Calculated properties

HSE06 predicts that rhombohedral SnPb$_4$Se$_2$Te$_3$ (space group R3m, no. 160) (at 4 GPa) has a theoretical minimum direct band gap of 0.501 eV.

MACE-MPA-0 (machine-learned potential) gives rhombohedral ZnSrSSe (space group R3m, no. 160) a mean atomic volume of 23 Å3/atom.

PBEsol gives RbKNaAuF6 (space group F-43m) a mean atomic volume of 16 Å3/atom.

TPSS gives TiNbSe (space group P4/nmm) a theoretical bandgap energy of 0.0 eV.